Computed values

| Crystal | Space group | Case | Theory | Energy of formation [eV/atom] |
|---|---|---|---|---|
| Mg$_{3}$Zn$_{3}$Te$_{4}$Se$_{2}$ | P-4m2, #115 | - | HSE06 hybrid DFT | -0.94 |
| Hg$_{2}$Mo$_{2}$O$_{7}$ | P-1, #2 | - | r2SCAN+rVV10 | -1.66 |
| Mg$_{2}$Sb$_{4}$SiI$_{8}$ | P3m1, #156 | - | r2SCAN+rVV10 | -0.59 |
| Lu2CrO6 | Pc | - | r2SCAN meta-GGA | -2.98 |
| Li13W15N28 | R-3 | - | r2SCAN meta-GGA | -0.66 |
| Sc$_{4}$Zr$_{2}$Ti$_{3}$Al$_{19}$ | P4/mmm, #123 | - | r2SCAN meta-GGA | -0.46 |
| Hf$_{3}$SbS | P4/nmm, #129 | - | r2SCAN+D4 | -0.80 |
| Ir$_{3}$Ge$_{2}$ | Cmcm, #63 | - | r2SCAN meta-GGA | -0.19 |
| Cu$_{3}$O$_{4}$ | P-1, #2 | - | r2SCAN+U+rVV10 | -0.57 |
| MgAl$_{3}$ | P6$_{3}$/mmc, #194 | - | r2SCAN meta-GGA | 0.03 |
| Rb$_{7}$Sc$_{6}$O$_{12}$ | P-62m, #189 | non-spin-polarized | r2SCAN+rVV10 | -2.83 |
| Pd5In2Al | Pbam | - | r2SCAN meta-GGA | -0.67 |